When a substitutional barium impurity at the magnesium site in magnesium oxide (uncharged defects, concentration 1×10^20 cm^-3) is calculated with PBEsol (partly with r²SCAN force constants) + T-matrix and Boltzmann transport (remark: the same calculation in r2SCAN missed its lab check), the mean phonon-defect scattering rate from the mass change alone (2 THz) is 4.0 ns⁻¹, the mean phonon-defect scattering rate from the mass change alone (3 THz) is 76 ns⁻¹, the mean phonon-defect scattering rate from the mass change alone (4 THz) is 410 ns⁻¹, the mean phonon-defect scattering rate from the mass change alone (6 THz) is 55 ns⁻¹, the mean phonon-defect scattering rate from the mass change alone (8 THz) is 26 ns⁻¹ and the mean phonon-defect scattering rate from the mass change alone (12 THz) is 20 ns⁻¹.

When Zn on C's site in 4H-SiC (space group P63mc) (4H polytype, hexagonal (h) C site, charge +1, 3 unpaired electrons, no free-carrier scattering, 1e20 defects/cm³) is calculated with r²SCAN + T-matrix and Boltzmann transport (remark: this method missed its lab check on dopants that give free carriers; leaves out scattering by the defect's spin or reorientation), the mean phonon-defect scattering rate from the mass change alone (2 THz) is 0.29 ns⁻¹, the mean phonon-defect scattering rate from the mass change alone (3 THz) is 1.8 ns⁻¹, the mean phonon-defect scattering rate from the mass change alone (4 THz) is 7.8 ns⁻¹, the mean phonon-defect scattering rate from the mass change alone (6 THz) is 120 ns⁻¹, the mean phonon-defect scattering rate from the mass change alone (8 THz) is 120 ns⁻¹ and the mean phonon-defect scattering rate from the mass change alone (12 THz) is 57 ns⁻¹.

When C on Ga's site in β-Ga2O3 (space group C2/m) (tetrahedral Ga site, charge +1, C relaxed off the site, no free-carrier scattering, 1e20 defects/cm³) is calculated with HSE06 (partly with r²SCAN force constants) + T-matrix and Boltzmann transport (remark: the same calculation in r2SCAN missed its lab check on dopants that give free carriers), the mean phonon-defect scattering rate from the mass change alone (1.5 THz) is 0.25 ns⁻¹, the mean phonon-defect scattering rate from the mass change alone (2 THz) is 0.87 ns⁻¹, the mean phonon-defect scattering rate from the mass change alone (3 THz) is 3.5 ns⁻¹, the mean phonon-defect scattering rate from the mass change alone (4 THz) is 14 ns⁻¹ and the mean phonon-defect scattering rate from the mass change alone (6 THz) is 49 ns⁻¹.

We ran PBEsol (partly with r²SCAN force constants) + T-matrix and Boltzmann transport on a substitutional antimony impurity at the gallium site in gallium arsenide (net charge +2 per defect, number density 1 x 10^20/cm^3, scattering by free charge carriers excluded) (remark: the same calculation in r2SCAN missed its lab check on dopants that give free carriers; the change in the bonds probably reaches beyond the atoms calculated; from a small supercell, whose images affect the defect strongly) and found that its mean phonon-defect scattering rate from the mass change alone (0.5 THz) is 0.0080 ns⁻¹, its mean phonon-defect scattering rate from the mass change alone (1 THz) is 0.20 ns⁻¹, its mean phonon-defect scattering rate from the mass change alone (1.5 THz) is 3.1 ns⁻¹, its mean phonon-defect scattering rate from the mass change alone (2 THz) is 18 ns⁻¹, its mean phonon-defect scattering rate from the mass change alone (3 THz) is 10 ns⁻¹ and its mean phonon-defect scattering rate from the mass change alone (4 THz) is 3.4 ns⁻¹.

When a manganese substitutional in diamond (carbon) (q = +1, S = 2/2, without phonon–carrier scattering, n_def = 1×10²⁰ cm⁻³) is calculated with HSE06 (partly with r²SCAN force constants) + T-matrix and Boltzmann transport (remark: the same calculation in r2SCAN missed its lab check on dopants that give free carriers; leaves out scattering by the defect's spin or reorientation; from a small supercell, whose images affect the defect strongly), the mean phonon-defect scattering rate from the mass change alone (4 THz) is 0.64 ns⁻¹, the mean phonon-defect scattering rate from the mass change alone (6 THz) is 4.6 ns⁻¹, the mean phonon-defect scattering rate from the mass change alone (8 THz) is 27 ns⁻¹, the mean phonon-defect scattering rate from the mass change alone (12 THz) is 370 ns⁻¹, the mean phonon-defect scattering rate from the mass change alone (16 THz) is 97 ns⁻¹ and the mean phonon-defect scattering rate from the mass change alone (24 THz) is 73 ns⁻¹.

We ran HSE06 (partly with r²SCAN force constants) + T-matrix and Boltzmann transport on a substitutional magnesium impurity at the indium site in bixbyite indium oxide (space group Ia-3, #206) (1 × 10²⁰ cm⁻³ defects in the -1 charge state on C2 indium sites, excluding phonon scattering by free carriers) (remark: the same calculation in r2SCAN missed its lab check on dopants that give free carriers) and found that its mean phonon-defect scattering rate from the mass change alone (0.5 THz) is 0.0089 ns⁻¹, its mean phonon-defect scattering rate from the mass change alone (1 THz) is 0.13 ns⁻¹, its mean phonon-defect scattering rate from the mass change alone (1.5 THz) is 0.63 ns⁻¹, its mean phonon-defect scattering rate from the mass change alone (2 THz) is 1.9 ns⁻¹, its mean phonon-defect scattering rate from the mass change alone (3 THz) is 9.1 ns⁻¹ and its mean phonon-defect scattering rate from the mass change alone (4 THz) is 32 ns⁻¹.

When Zr on Zn's site in ZnInGaO4 (space group R3m) (ordered model, charge +2, no free-carrier scattering, 1e20 defects/cm³) is calculated with PBEsol (partly with r²SCAN force constants) + T-matrix and Boltzmann transport (remark: the same calculation in r2SCAN missed its lab check on dopants that give free carriers; the real, disordered material conducts heat much less well), the mean phonon-defect scattering rate from the mass change alone (0.5 THz) is 0.00089 ns⁻¹, the mean phonon-defect scattering rate from the mass change alone (1 THz) is 0.016 ns⁻¹, the mean phonon-defect scattering rate from the mass change alone (1.5 THz) is 0.10 ns⁻¹, the mean phonon-defect scattering rate from the mass change alone (2 THz) is 0.57 ns⁻¹, the mean phonon-defect scattering rate from the mass change alone (3 THz) is 10 ns⁻¹ and the mean phonon-defect scattering rate from the mass change alone (4 THz) is 16 ns⁻¹.

When a fluorine substitutional in silicon (uncharged, 1 unpaired e⁻, fluorine relaxed to a quasi-interstitial position beside the vacated site, 1E20 defects/cc) is calculated with HSE06 (partly with r²SCAN force constants) + T-matrix and Boltzmann transport (remark: the same calculation in r2SCAN missed its lab check; leaves out scattering by the defect's spin or reorientation; rough, as its spin state depends on the k-points; rough, as an atom is too loosely held to be harmonic), the mean phonon-defect scattering rate from the mass change alone (1 THz) is 0.0027 ns⁻¹, the mean phonon-defect scattering rate from the mass change alone (1.5 THz) is 0.014 ns⁻¹, the mean phonon-defect scattering rate from the mass change alone (2 THz) is 0.048 ns⁻¹, the mean phonon-defect scattering rate from the mass change alone (3 THz) is 0.34 ns⁻¹, the mean phonon-defect scattering rate from the mass change alone (4 THz) is 2.2 ns⁻¹ and the mean phonon-defect scattering rate from the mass change alone (6 THz) is 6.7 ns⁻¹.

We ran HSE06 (partly with r²SCAN force constants) + T-matrix and Boltzmann transport on a substitutional tantalum impurity at the silicon site in zinc blende Ge0.5Si0.5 (ordered model, q = +1, Ta relaxed off-site, interstitial–vacancy-like geometry, without phonon–carrier scattering, n_def = 1×10²⁰ cm⁻³) (remark: the same calculation in r2SCAN missed its lab check on dopants that give free carriers; from a small supercell, whose images affect the defect strongly; the real, disordered material conducts heat much less well) and found that its mean phonon-defect scattering rate from the mass change alone (0.5 THz) is 0.045 ns⁻¹, its mean phonon-defect scattering rate from the mass change alone (1 THz) is 0.97 ns⁻¹, its mean phonon-defect scattering rate from the mass change alone (1.5 THz) is 9.7 ns⁻¹, its mean phonon-defect scattering rate from the mass change alone (2 THz) is 130 ns⁻¹, its mean phonon-defect scattering rate from the mass change alone (3 THz) is 56 ns⁻¹ and its mean phonon-defect scattering rate from the mass change alone (4 THz) is 36 ns⁻¹.

We ran HSE06 (partly with r²SCAN force constants) + T-matrix and Boltzmann transport on a substitutional lead impurity at the aluminum site in aluminum nitride (net charge +1 per defect, number density 1 x 10^20/cm^3, scattering by free charge carriers excluded) (remark: the same calculation in r2SCAN missed its lab check on dopants that give free carriers; from a small supercell, whose images affect the defect strongly) and found that its mean phonon-defect scattering rate from the mass change alone (2 THz) is 11 ns⁻¹, its mean phonon-defect scattering rate from the mass change alone (3 THz) is 260 ns⁻¹, its mean phonon-defect scattering rate from the mass change alone (4 THz) is 440 ns⁻¹, its mean phonon-defect scattering rate from the mass change alone (6 THz) is 80 ns⁻¹, its mean phonon-defect scattering rate from the mass change alone (8 THz) is 57 ns⁻¹ and its mean phonon-defect scattering rate from the mass change alone (12 THz) is 77 ns⁻¹.

When a substitutional germanium impurity at the aluminum site in sapphire (alumina) (1×10²⁰ cm⁻³ defects in the -3 charge state, Ge displaced from the lattice site on relaxation, without phonon–carrier scattering) is calculated with PBEsol (partly with r²SCAN force constants) + T-matrix and Boltzmann transport (remark: the same calculation in r2SCAN missed its lab check on dopants that give free carriers), the mean phonon-defect scattering rate from the mass change alone (2 THz) is 0.27 ns⁻¹, the mean phonon-defect scattering rate from the mass change alone (3 THz) is 1.9 ns⁻¹, the mean phonon-defect scattering rate from the mass change alone (4 THz) is 9.9 ns⁻¹, the mean phonon-defect scattering rate from the mass change alone (6 THz) is 140 ns⁻¹, the mean phonon-defect scattering rate from the mass change alone (8 THz) is 77 ns⁻¹ and the mean phonon-defect scattering rate from the mass change alone (12 THz) is 35 ns⁻¹.

When Fe on Ga's site in wurtzite GaN (space group P63mc) (charge +1, 4 unpaired electrons, no free-carrier scattering, 1e20 defects/cm³) is calculated with r²SCAN + T-matrix and Boltzmann transport (remark: this method missed its lab check on dopants that give free carriers; leaves out scattering by the defect's spin or reorientation; sensitive to a small gap between the defect's levels), the mean phonon-defect scattering rate from the mass change alone (1 THz) is 0.0018 ns⁻¹, the mean phonon-defect scattering rate from the mass change alone (1.5 THz) is 0.0092 ns⁻¹, the mean phonon-defect scattering rate from the mass change alone (2 THz) is 0.030 ns⁻¹, the mean phonon-defect scattering rate from the mass change alone (3 THz) is 0.18 ns⁻¹, the mean phonon-defect scattering rate from the mass change alone (4 THz) is 0.87 ns⁻¹ and the mean phonon-defect scattering rate from the mass change alone (6 THz) is 6.2 ns⁻¹.